## O-terminated TiN(111) with 1 ML O on the sites of the next N layer and H on 1/3 of the O atoms, reaction O-H* + Ru(cymene)(chd) → O-Ru(cymene)(chd·H)* (Ru(cymene)(chd) = (1,3-cyclohexadiene)(p-cymene)ruthenium), in-plane cell area 0.93 nm²
RPBE//r²SCAN+rVV10 results
remark: r2SCAN+rVV10 missed its lab check on barriers; a higher saddle may lie on the way; crowded by its periodic images
activation energy from the adsorbed state: 1.93 eV
TS energy relative to separated reactants: 2.30 eV

## amorphous HfO2 with 6.7 OH per nm², reaction Mo(NMe2)4 → Mo(NMe2)3* + NMe2* (Mo(NMe2)4 = tetrakis(dimethylamido)molybdenum), 1.19 nm² cell, gas at 10 Pa
transition-state theory on optB88-vdW//r²SCAN+rVV10 results
remark: r2SCAN+rVV10 missed its lab check on sticking probabilities; a lower path may exist; a spin crossing wasn't calculated; a structure isn't fully relaxed; crowded by its periodic images; one patch of a glass that a learned potential made; other bonds change too; the path was followed in a higher electronic state; with estimated vibrations
decadic logarithm of the rate coefficient in s⁻¹ for reaction out of the adsorbed state at 250 °C: 1.0

## clean W(110), bis(cyclopentadienyl)dihydridomolybdenum adsorbed on a full inhibitor layer of aniline (bound by aniline → C6H6N* + ½ H2; 2.7 per nm²), lateral cell area 1.48 nm², under 10 Pa of gas
transition-state theory on r²SCAN+rVV10 results
remark: not checked against measurements; with estimated vibrations
lg θeq for molecular adsorption at 250 °C, with no reactions considered: -5.2

## amorphous SiO2 film surface with an areal OH density of 4.1/nm², reaction O-H* + Ru(EtCp)2 → O-Ru(EtCp)* + EtCpH (Ru(EtCp)2 = bis(ethylcyclopentadienyl)ruthenium) at a full inhibitor layer of 1,3-dimethylimidazol-2-ylidene (bound by IMe + H* → C5H9N2*; 0.7 per nm²), lateral cell area 1.45 nm², under 10 Pa of gas
transition-state theory on optB88-vdW//r²SCAN+rVV10 results
remark: not checked against measurements; one patch of a glass that a learned potential made; the product can fall back, so it assumes a further step that takes 1 s; the slab has a lower form; with estimated vibrations
log10(r_net / s⁻¹) per site at 250 °C, competing reactions neglected: -10.5
log10(r_net / s⁻¹) per site at 350 °C, competing reactions neglected: -8.8

## N-MoOCl3* on AlN(0001) (surface Al terminated by 75% NH2 and 25% NH3), formed by reaction of MoOCl4 with N-H* and elimination of HCl, reaction MoOCl3* + H2 → MoHOCl2* + HCl, lateral cell area 1.00 nm², under 10 Pa of gas
transition-state theory on HSE06-D3(BJ)//r²SCAN+rVV10 results
remark: not checked against measurements; the polar slab has an unscreened field; the precursor's own reaction is doubtful
log10(k_rev/s⁻¹) at 250 °C: 7.1
kB T² d ln k_des/dT for the gaseous product at 250 °C: 0.35 eV
decadic logarithm of the rate constant for release of the gaseous product from the surface in s⁻¹ at 250 °C: 11.7
lg of the reactive collision probability at the surface at 250 °C: -11.2

## disordered RuO2 layer on Ru(0001), with 3.8 OH per nm² (a model of ruthenium's native oxide), reaction O-H* + HfCp(OMe)3 → O-Hf(OMe)3* + CpH (HfCp(OMe)3 = (cyclopentadienyl)trimethoxohafnium), 1.57 nm² cell
RPBE//r²SCAN+rVV10 results
remark: r2SCAN+rVV10 missed its lab check on barriers; includes a change of the surface's moments; includes a rearrangement of the surface; its electronic state is in doubt; one patch of a glass that a learned potential made
activation energy from the adsorbed state: 1.23 eV

## NH2/NH-terminated amorphous Si3N4 (4.3 NH2/nm², 4.3 NH/nm²), reaction [C6H5O]* + Ru(tmm)(CO)3 → [C6H5O]Ru(tmm)(CO)2* + CO (Ru(tmm)(CO)3 = tricarbonyl(trimethylenemethane)ruthenium) at a full inhibitor layer of phenol (bound by phenol → C6H5O* + H*; 1.7 per nm²), less one molecule per cell,, in-plane cell area 1.16 nm²
optB88-vdW//r²SCAN+rVV10 results
remark: not checked against measurements; its edge-sharing tetrahedra may be unusually reactive; one patch of a glass that a learned potential made; the slab has a lower form
E(adsorbed products) − E(separated reactants): 0.72 eV
overall energy change of reaction from isolated reactants to isolated products: 1.07 eV

## bare Cu(111), reaction [C6H6N]* + Ru(dmpd)2 → dmpd* + [C6H6N]Ru(dmpd) (Ru(dmpd)2 = bis(2,4-dimethylpentadienyl)ruthenium) at a full inhibitor layer of aniline (bound by aniline → C6H6N* + ½ H2; 5.4 per nm²), less one molecule per cell,, 1.48 nm² cell, gas at 10 Pa
transition-state theory on rev-vdW-DF2//r²SCAN+rVV10 results
remark: not checked against measurements; a higher saddle may lie on the way; a surface atom is drawn up, over an unknown barrier; no saddle was found; the products lie above the transition state; with estimated vibrations
log10(r_net / s⁻¹) per site at 150 °C, competing reactions neglected: -37.1
log10(r_net / s⁻¹) per site at 250 °C, competing reactions neglected: -29.7
log10(r_net / s⁻¹) per site at 350 °C, competing reactions neglected: -24.6

## OH-terminated wurtzite ZnO(0001) with a bridging hydroxyl density of 5.6 nm⁻², reaction Ru(EtCp)2 → Ru(EtCp)* + EtCp* (Ru(EtCp)2 = bis(ethylcyclopentadienyl)ruthenium) at a full inhibitor layer of butanethiol (bound by BuSH + OH* → C4H9S* + H2O; 5.5 per nm²), in-plane cell area 1.44 nm²
optB88-vdW//r²SCAN+rVV10 results
remark: not checked against measurements; from a constrained structure, not a true saddle; the polar slab has an unscreened field
TS energy relative to separated reactants: 9.63 eV
activation energy from the adsorbed state: 10.29 eV
change in transition-state energy on inhibition, inhibited minus uninhibited, most favourable site on each surface: 9.29 eV

## amorphous MoO3 with 4.1 OH per nm² (a model of molybdenum's native oxide), carrying the product of Ru(cymene)(chd) → Ru(cymene)* + chd, reaction Ru(cymene)* + H2 → Ru(H2)* + cymene, lateral cell area 1.46 nm², under 10 Pa of gas
transition-state theory on rev-vdW-DF2//r²SCAN+rVV10 results
remark: not checked against measurements; a lower path may exist; a structure isn't fully relaxed; from a constrained structure, not a true saddle; includes a rearrangement of the surface; its electronic state is in doubt; one patch of a glass that a learned potential made; the precursor's own reaction is doubtful; with estimated vibrations
log10(r_net / s⁻¹) per site at 150 °C, competing reactions neglected: -9.7
log10(r_net / s⁻¹) per site at 250 °C, competing reactions neglected: -7.1
log10(r_net / s⁻¹) per site at 350 °C, competing reactions neglected: -5.3
log10(r_net / s⁻¹) per site at 450 °C, competing reactions neglected: -4.0

## fluorine-functionalized amorphous Al2O3 at a coverage of 7.2 F/nm², MoCl5 adsorbed, in-plane cell area 1.11 nm²
r²SCAN+rVV10 results
remark: includes a rearrangement of the surface; one patch of a glass that a learned potential made; the adsorbed molecule has a nearly broken bond; the slab has a lower form
minimum Mo(molecule)–O(surface) distance: 1.79 Å
minimum Cl(molecule)–Al(surface) distance: 2.18 Å
Δd_max(Mo–Cl)/d0 upon adsorption: 25 %
net Bader charge on the adsorbed molecule: -0.51 e

## Ru(0001) capped with a disordered RuO2 layer bearing 3.8 OH/nm² (ruthenium native-oxide model) vs. amorphous SiO2 with 4.1 OH/nm², initial uptake of dimethylbis(methylcyclopentadienyl)hafnium with no inhibitor, at 10 Pa precursor
transition-state theory on optB88-vdW//r²SCAN+rVV10 (no better than guessing on published processes) results
remark: r2SCAN+rVV10 missed its lab check on sticking probabilities; first steps on ideal surfaces, not a film's selectivity; one patch of a glass that a learned potential made; the slab has a lower form; this approach missed its lab check on selectivity; uptake on oxidised Ru may be too high
log10 of the uptake rate on oxidised Ru over that on SiO2 at 150 °C: 0.0
log10 of the uptake rate on oxidised Ru over that on SiO2 at 250 °C: 0.1
log10 of the uptake rate on oxidised Ru over that on SiO2 at 350 °C: 0.4

## amorphous WO3 with 4.1 OH per nm² (a model of tungsten's native oxide), carrying the product of Ru(PhEt)(Et-chd) → Ru(PhEt)* + Et-chd, reaction Ru(PhEt)* + H2 → RuH(PhEt)* + H* (with that H on an atom that held the fragment), in-plane cell area 1.46 nm²
r²SCAN+rVV10 results
remark: one patch of a glass that a learned potential made; the precursor's own reaction is doubtful
transition-state Bader charge of the reacting O atom: -1.12 e
transition-state Bader charge of the reacting Ru atom: 0.96 e

## Ge(100)-(2×1), with one H on each dimer atom, reaction Ge-H* + SiHCl3 → Ge-Cl* + SiH2Cl2, 1.28 nm² cell
optB88-vdW//r²SCAN+rVV10 results
remark: r2SCAN+rVV10 missed its lab check on barriers
activation energy from the adsorbed state: 1.19 eV
TS energy relative to separated reactants: 0.79 eV

## CoSi2(111) (bare, Si-Co-Si termination), HfCl4 adsorbed on a full inhibitor layer of aniline (bound by aniline → C6H6N* + H*; 3.6 per nm²), less one molecule per cell,, lateral cell area 1.10 nm², under 10 Pa of gas
transition-state theory on r²SCAN+rVV10 results
remark: not checked against measurements; with estimated vibrations
lg θeq for molecular adsorption at 250 °C, with no reactions considered: -1.3

## native oxide of Co metal (wurtzite CoO(0001) model, 5.7 bridging OH groups per nm²), reaction [C4H9S]* + MoO2Cl2 → Cl* + [C4H9S]MoO2Cl at a full inhibitor layer of butanethiol (bound by BuSH + OH* → C4H9S* + H2O; 5.7 per nm²), less one molecule per cell,, lateral cell area 1.40 nm², under 10 Pa of gas
transition-state theory on optB88-vdW//r²SCAN+rVV10 results
remark: not checked against measurements; from a constrained structure, not a true saddle; its electronic state is in doubt; the top may be a constrained point on the way into the layer; this method nearly closes the oxide's gap; with estimated vibrations
decadic logarithm of the rate coefficient in s⁻¹ for reaction out of the adsorbed state at 400 °C: 4.2

## bare Mo(110), reaction MoO2Cl2 → MoOCl2* + O* at a full inhibitor layer of pyridine (bound by pyridine → C5H4N* + ½ H2; 4.6 per nm²), 1.54 nm² cell, gas at 10 Pa
transition-state theory on optB88-vdW//r²SCAN+rVV10 results
remark: not checked against measurements; from a constrained structure, not a true saddle; other bonds change too; the adsorbed precursor is ionized, so this holds only at about one per cell; the inhibitors move aside, over an unknown barrier; the rate leaves out the wait in a deeper state, so may be far too fast; the top may be a constrained point on the way into the layer; the top may be too high; with estimated vibrations
log10(r_net / s⁻¹) per site at 550 °C, competing reactions neglected: 0.3

## 4H-SiC(0001) slab with every top-layer silicon atom terminated by one hydrogen atom, reaction Si-H* + Hf(NEtMe)4 → Si-NEtMe* + HfH(NEtMe)3 (Hf(NEtMe)4 = tetrakis(ethylmethylamido)hafnium), lateral cell area 1.56 nm², under 10 Pa of gas
transition-state theory on ωB97M-V//r²SCAN+rVV10 results
remark: r2SCAN+rVV10 missed its lab check on sticking probabilities; a lower path may exist; on the hexagonally stacked one of this polytype's two terraces; with estimated vibrations
decadic logarithm of the rate coefficient in s⁻¹ for reaction out of the adsorbed state at 250 °C: -15.0

## clean Ru(0001), reaction [C4H6O2]H* + RuO4 → [C4H6O2]ORuO2(OH)* at a full inhibitor layer of butanoic acid (bound by nPrCOOH → C4H7O2* + ½ H2; 6.3 per nm²), less one molecule per cell,, in-plane cell area 1.57 nm²
rev-vdW-DF2//r²SCAN+rVV10 results
remark: not checked against measurements; an unconfirmed saddle; the adsorbed precursor is ionized, so this holds only at about one per cell
activation energy from the adsorbed state: 1.48 eV